With r²SCAN, we obtain for a neutral La vacancy (VLa) in Ni4La3Ge4 (Immm, no. 71) (site 4j at 0.5 0 0.35, La-rich) an E_form of 4.43 eV. Calculations on interstitial O in Ag2SO3 (P21/c) (in the growth that favours it most) with r2SCAN with HSE06 band edges (remark: further charges may be stable) yield a defect formation energy with EF halfway between the VBM and CBM of -0.09 eV. With r²SCAN, we obtain for a random alloy of Zr5ZnSn2.167Sb0.833 (P63/mcm) a formation energy of -0.70 eV/atom. With r2SCAN+rVV10, we obtain for AgBa8N2 (110) (C2/m, no. 12) (top layer Ba, then Ba and N) a work function of 2.38 eV.